r2SCAN meta-GGA gives PbZrF6 (Cmme) a net moment of 0.00 μB/atom.

HSE06 hybrid DFT predicts that α-quartz beryllium fluoride (No. 152) has a calculated least direct gap of 11.05 eV.

r2SCAN+rVV10 predicts that the (010) Mg4TeSe3 surface (No. 31) has a surface energy of 0.53 J/m2.

r2SCAN meta-GGA predicts that the (311) BiGa8As7 surface (No. 216) has a surface energy of 0.74 J/m2.

r2SCAN meta-GGA predicts that Cr2IrB2 (Pnnm) has a largest atomic moment of 1.88 μB, a magnetisation of 0.07 T and a size of the spin polarisation at Fermi level of 10 %.

r2SCAN meta-GGA gives Zn11Mn3 (No. 71) a bulk modulus of 88 GPa.

HSE06 hybrid DFT predicts that BaTe2 (barium ditelluride) (No. 140) has a calculated least direct gap of 1.95 eV.

r2SCAN meta-GGA gives SrMg2Ga2N4 (Cm) an energy of formation of -0.83 eV/atom.